Calculated properties

formula  space group  method  magnetic moment [μB per atom]
FeHfCl6  P-31c  r2SCAN+rVV10  0.00
NaRuAs  P4/nmm  r2SCAN meta-GGA  0.00
Ba$_2$CoPtO$_6$  C2/m, No. 12  r2SCAN+U  0.00
RbSbBrF3  P-1  DFT (PBE)  0.00
Cr4Si3F24  R-3  r2SCAN+U  0.19
vanadium(III) oxide hydroxide  Cmc2$_1$, No. 36  DFT (PBE)  0.00
SiClF3  R3m  r2SCAN+rVV10  0.00
RbZn$_4$TlSb$_4$  I4, No. 79  r2SCAN meta-GGA  0.00
Os$_3$Ga$_2$Ge$_3$  P$\bar{4}$n2, No. 118  r2SCAN meta-GGA  0.00
La$_2$AgO$_4$  Cmce, No. 64  r2SCAN meta-GGA  0.00
Hf$_3$Ta$_2$Ir$_3$C  P6$_3$/mcm, No. 193  r2SCAN meta-GGA  0.00
MnPtBe  P4/nmm  r2SCAN meta-GGA  0.00
Cu$_4$Al  P2$_1$3, No. 198  r2SCAN meta-GGA  0.00
KPt$_4$Cu  P$\bar{6}$m2, No. 187  r2SCAN meta-GGA  0.00
LiCuSe  P4$_2$/mmc, No. 131  HSE06 hybrid DFT  0.00
ZrCu  P4/nmm, No. 129  r2SCAN meta-GGA  0.00